Calculated properties

r2SCAN gives an O atom (neighbours Ga at 1.88 Å (which has 4 O), Ga at 1.94 Å (4 O), In at 2.23 Å (6 O), In at 2.31 Å (6 O)) in a-In-Ga-O (cation ratio In:Ga = 1:2) (non-defective cell, melt-quench realization 3) (remark: not checked against measurements; a learned potential made the glass) an O 1s XPS binding energy shift (initial-state approximation) referenced to the mean of all O sites in the defect-free film of 0.70 eV.